{"compound": "InAlAsSb", "space_group": "R3m, no. 160", "method": "PET-OMat-S (machine-learned potential)", "formation energy from the elements [eV atom⁻¹]": -0.18}
{"compound": "ZrTi2ZnIn2", "space_group": "I4/mmm, no. 139", "method": "LDA", "remark": "doubtful: it includes the strain energy of another functional's geometry", "formation energy from the elements [eV atom⁻¹]": -0.26}
{"compound": "LuCuAl", "space_group": "P63/mmc", "method": "HSE06", "formation energy from the elements [eV atom⁻¹]": -0.41}
{"compound": "MgZn2WP4", "space_group": "I-42m, no. 121", "method": "LDA", "formation energy from the elements [eV atom⁻¹]": -0.04}
{"compound": "CdZn4STe4", "space_group": "Imm2, no. 44", "method": "LDA", "remark": "doubtful: it includes the strain energy of another functional's geometry", "formation energy from the elements [eV atom⁻¹]": -0.47}
{"compound": "Si2Ge3", "space_group": "C2/m, no. 12", "method": "PET-OMAD-S (machine-learned potential)", "formation energy from the elements [eV atom⁻¹]": 0.01}
{"compound": "CsMg2Cl5", "space_group": "C2", "method": "PET-OMat-S (machine-learned potential)", "formation energy from the elements [eV atom⁻¹]": -2.04}
{"compound": "Sc2LaAl9", "space_group": "R-3m, no. 166", "method": "LDA", "formation energy from the elements [eV atom⁻¹]": -0.38}
{"compound": "Y3AlN", "space_group": "Pm-3m, no. 221", "method": "PET-OMAD-S (machine-learned potential)", "formation energy from the elements [eV atom⁻¹]": -1.02}
{"compound": "Fr3CsBr4F4", "space_group": "Amm2, no. 38", "method": "r2SCAN", "formation energy from the elements [eV atom⁻¹]": -1.99}
{"compound": "W2N", "space_group": "Pnnm, no. 58", "method": "SevenNet-0 (machine-learned potential)", "formation energy from the elements [eV atom⁻¹]": -0.25, "experimental value": "W2N (face-centred cubic, Fm-3m): formation enthalpy = -17.2 kcal/mol, or -0.249 eV/atom"}
{"compound": "MgZnTe2", "space_group": "P-4m2, no. 115", "method": "WC", "remark": "doubtful: it includes the strain energy of another functional's geometry", "formation energy from the elements [eV atom⁻¹]": -0.60}
{"compound": "Zr4AlSiN2", "space_group": "P-6m2", "method": "PET-MAD-S 1.6 (machine-learned potential)", "formation energy from the elements [eV atom⁻¹]": -1.24}
{"compound": "Ga3AlSbAs3", "space_group": "Amm2, no. 38", "method": "PBEsol", "formation energy from the elements [eV atom⁻¹]": -0.25}
{"compound": "CGe2Si7", "space_group": "R3m, no. 160", "method": "PBEsol", "formation energy from the elements [eV atom⁻¹]": 0.24}
{"compound": "GaB2NP2", "space_group": "P3m1, no. 156", "method": "PET-MAD-S 1.6 (machine-learned potential)", "formation energy from the elements [eV atom⁻¹]": -0.53}
{"compound": "Ba2MgTe2F2", "space_group": "P-4m2", "method": "LAK", "remark": "doubtful: it includes the strain energy of another functional's geometry", "formation energy from the elements [eV atom⁻¹]": -2.68}
{"compound": "pyrite-type MgTe2", "method": "r2SCAN", "formation energy from the elements [eV atom⁻¹]": -0.71}
{"compound": "TaWCN", "space_group": "Pmm2", "method": "PET-OMat-S (machine-learned potential)", "formation energy from the elements [eV atom⁻¹]": -0.66}
{"compound": "BaCdS2O8", "space_group": "R-3, no. 148", "method": "LDA", "remark": "doubtful: it includes the strain energy of another functional's geometry", "formation energy from the elements [eV atom⁻¹]": -2.17}
{"compound": "Y3IrCu2Al3", "space_group": "P-62m, no. 189", "method": "PET-OMat-S (machine-learned potential)", "formation energy from the elements [eV atom⁻¹]": -0.61}
{"compound": "Mg2PH", "space_group": "R-3m", "method": "PBEsol+D3", "remark": "doubtful: it includes the strain energy of another functional's geometry", "formation energy from the elements [eV atom⁻¹]": -0.41}
{"compound": "In3GaAl2Sb6", "space_group": "Pmm2, no. 25", "method": "r2SCAN", "formation energy from the elements [eV atom⁻¹]": -0.23}
{"compound": "MgYNO", "space_group": "Pmc2_1, no. 26", "method": "PBEsol", "formation energy from the elements [eV atom⁻¹]": -2.13}